Simulation summary

* N3 Nb1 V2 [P-6], (0001) plane strained biaxially by +2.25%, remaining dimensions unchanged: r²SCAN ⟨dNN⟩ 1.989 Å, minimum distance from Nb to its nearest neighbors 2.164 Å, longest center-to-vertex distance in the Nb coordination polyhedron 2.164 Å
* O6 Pb2 Ti1 Zr1 [P4mm]: GGA-PBE ⟨dNN⟩ 2.047 Å, a 5.672 Å, lattice parameter c 4.434 Å, shortest interatomic distance involving Pb 2.534 Å
* Ge1 Nb1 Sb1 [P4/nmm], uniaxial ε_[110] = +3%, ε⊥ = 0: GGA-PBEsol ⟨dNN⟩ 2.741 Å, minimum distance from Ge to its nearest neighbors 2.615 Å, longest center-to-vertex distance in the Ge coordination polyhedron 2.751 Å
* perovskite-type RbNbO3 [Amm2], (001) plane strained biaxially by -4.5%, remaining dimensions unchanged: GGA-PBEsol ⟨dNN⟩ 2.053 Å, minimum distance from O to its nearest neighbors 1.869 Å, longest center-to-vertex distance in the O coordination polyhedron 1.923 Å
* Ag5 Cu1 Sn2 [Pmm2], (100) plane strained biaxially by -3%, remaining dimensions unchanged: GGA-PBE ⟨dNN⟩ 2.846 Å, minimum distance from Ag to its nearest neighbors 2.806 Å, longest center-to-vertex distance in the Ag coordination polyhedron 2.996 Å
* Al1 Ga3 Sb4 [R3m], +3.38% [0001]/[1-100] shear strain: DFT-LDA ⟨dNN⟩ 2.621 Å, minimum distance from Al to its nearest neighbors 2.628 Å, longest center-to-vertex distance in the Al coordination polyhedron 2.655 Å
* B8 Fe1 Mn1 [P2/m], +0.75% [100]/[010] shear strain: GGA-PBE ⟨dNN⟩ 1.768 Å, minimum distance from B to its nearest neighbors 1.706 Å, longest center-to-vertex distance in the B coordination polyhedron 2.147 Å
* Ca2AgSn [Amm2], +2.4% biaxial strain in the (100) plane, other dimensions held: GGA-PBEsol ⟨dNN⟩ 3.077 Å, minimum distance from Sn to its nearest neighbors 2.912 Å, longest center-to-vertex distance in the Sn coordination polyhedron 3.355 Å